Calculated properties

| Compound | Space group | Functional | Remark | Polycrystalline shear wave velocity [km/s] | Debye temperature (elastic) [K] |
|---|---|---|---|---|---|
| TiVHf2N4 | I4/mmm | PBEsol | not the ground state | 4.054 | 613.9 |
| Sr3BaN2Br2 | Pm | PET-OMAD-S (machine-learned potential) | - | 2.290 | 259.3 |